YCu$_{3}$Ga$_{2}$ (Cmmm, orthorhombic) | PBEsol | B$_{0}$: 118 GPa
RbY$_{2}$TlS$_{4}$ (P$\bar{6}$m2, hexagonal) | BEEF-vdW | B$_{0}$: 42 GPa
SrPdAuSi$_{2}$ (I$\bar{4}$m2, tetragonal) | MACE-MPA-0 (machine-learned potential) | B$_{0}$: 87 GPa
BaMgCu$_{2}$P$_{2}$ (P$\bar{3}$m1, trigonal) | HSE12s | B$_{0}$: 74 GPa
distrontium silicate (Fddd, orthorhombic) | PET-MAD-S 1.6 (machine-learned potential) | B$_{0}$: 92 GPa
ZnNi2Ga (P4/mmm) | PBEsol | B$_{0}$: 175 GPa
Zr$_{3}$IrRh$_{2}$Zn$_{3}$ (P$\bar{6}$2m, hexagonal) | PBEsol | B$_{0}$: 156 GPa
cubic perovskite BaNbO$_{3}$ | PBEsol | B$_{0}$: 187 GPa
TiAgNiAl (F$\bar{4}$3m, cubic) | PBEsol | B$_{0}$: 153 GPa
SnInSeS (R3m) | PBEsol | B$_{0}$: 51 GPa
In$_{2}$GaAl$_{2}$As$_{5}$ (I$\bar{4}$m2, tetragonal) | PET-OMAD-S (machine-learned potential) | B$_{0}$: 61 GPa
Ti$_{2}$CO (I4$_{1}$/amd, tetragonal) | HSE06 | B$_{0}$: 244 GPa